Computed values

| formula | space group | case | functional | remark | result |
|---|---|---|---|---|---|
| I3InSn | C2/m, no. 12 | (110) facet, film thickness 8.6 Å | SOGGA | - | electron affinity χ 3.48 eV |
| NiSiW | Pnma, no. 62 | (001) facet, film thickness 13.9 Å | BEEF-vdW | - | theoretical E_gap 0.00 eV |
| SrGaN | P4/nmm | (100) surface, 5.7 Å film | WC | doubtful: it includes the strain energy of another functional's geometry | surface energy γ 1.08 J m-2 |
| C2InSSc4 | P-6m2, no. 187 | (11-20) facet, film thickness 8.4 Å | vdW-DF3-opt1 | doubtful | DOS near EF (about ±0.2 eV) 0.410 states/eV per atom |